Calculated properties

compound & symmetry & functional & resistivity times mean free path along worst axis [×10⁻¹⁶ Ω m²] \\
\hline
CuAg2SbSe4 & I-42m & r2SCAN+rVV10 & 161 \\
ZnTi2C & R-3m & DFT (r2SCAN) & 21.7 \\
Zn4Pt5Nb & P4/mmm & DFT (r2SCAN) & 12.8 \\
YSr4Te5 & I4/m & r2SCAN+rVV10 & 49.5 \\